Computed values

a-InGaZnO4 (low density, 5.53 g/cc), Zn atom (bonded to 4 O; 3.98 Å from the defect) at an O vacancy holding two H (charge 0; as two H on metals; the missing O was bonded to 2 In and 1 Zn; nearest metals In at 2.0 Å, Zn at 2.1 Å, In at 2.1 Å, Zn at 3.6 Å and Zn at 3.6 Å)
functional: LAK on r²SCAN geometries
remark: such values missed their lab check; a learned potential made the glass
quadrupole coupling C_Q of ⁶⁷Zn: 24.6 MHz